First-principles data

InCo₂Cr (Fm3̄m), Ag incorporated on the In sublattice, 1 in 8 | DFT-PBEsol | density of states within about 0.4 eV of the Fermi energy 1.231 states/eV per atom | spin polarisation near the Fermi level 59.07 % | total spin magnetic moment of the cell 23.47 μB | highest spin moment of any atom 1.690 μB
AuZr₄C₂As (P6̄m2), Ta incorporated on the Zr sublattice (site 2 of 2), 1 in 16 | PET-OMAD-S (machine-learned potential) | energy of substitution 0.48 eV
AlRu₄TaTi₂ (R3m), neutral Ti-on-Al antisite defect, 32-atom cell, from the pure elements | DFT-PBEsol | energy of formation 0.57 eV
NbVW2O10 (C2) | hybrid DFT (HSE06) | magnetic moment per atom 0.14 Bohr magnetons per atom
YNiF5 (C2/c), (110) surface, 10.1 Å film | hybrid DFT (HSE06) (remark: not the ground state) | theoretical energy band gap 5.54 eV
VHf₂CN₂(112̄0) surface (P3m1), 4.7 Å film | DFT-PBEsol | E_vac − E_F 3.48 eV
Ga₆Y (P4/nbm) | mBEEF | density of states within about 0.4 eV of the Fermi energy 0.167 states/eV per atom
LuTeH(112̄0) surface (P6̄m2), 7.7 Å film | DFT (r2SCAN) | ionization potential (IP) 5.18 eV